{"compound": "Rh(EtCp)(chd) adsorbed on Rh(111) precovered with 7.6 CO per nm²", "system": "1.57 nm² cell, chd: 1,3-cyclohexadiene", "method": "optB88-vdW//rev-vdW-DF2", "remark": "the same calculation in rev-vdW-DF2 missed its lab check on clean surfaces", "adsorption energy (negative values indicate binding) [eV]": -2.21, "adsorption energy penalty vs. the clean surface (positive = weaker binding) [eV]": -0.70}
{"compound": "an adlayer of atomic P on Al/Cu-terminated θ-CuAl2(101)", "system": "1.41 nm² cell", "method": "r²SCAN+rVV10//rev-vdW-DF2", "remark": "not checked against measurements", "E_f per adsorbate at 0.7 nm⁻² (average, referenced to PH3(g) and H2(g)) [eV]": -0.78, "E_f per adsorbate at 2.1 nm⁻² (average, referenced to PH3(g) and H2(g)) [eV]": -0.99, "E_f per adsorbate at 4.3 nm⁻² (average, referenced to PH3(g) and H2(g)) [eV]": -0.98}
{"compound": "the reaction Ti(N(CH3)2)2Cl2* → Ti(N(CH3)2)2Cl* + Cl* on Si-terminated C49-TiSi2(021) (axes a < c < b)", "method": "optB88-vdW//rev-vdW-DF2", "remark": "the same calculation in rev-vdW-DF2 missed its lab check; no saddle, as the path falls straight to the products", "top of the proposed energy profile, referenced to the adsorbed reactant [eV]": 0.13, "peak energy of the proposed reaction pathway with respect to the gaseous reactant [eV]": -1.53}
{"compound": "Nb2N", "space_group": "#162", "system": "Bi at the Nb position, rich limits from the elemental reference phases or the onset of spontaneous vacancy formation, neglecting secondary compound phases", "method": "r2SCAN", "remark": "not checked against measurements", "Bi impurity formation energy in the Nb-rich limit, referenced to bulk Bi [eV]": 4.90, "Bi impurity formation energy in the N-rich limit, referenced to bulk Bi [eV]": 3.32}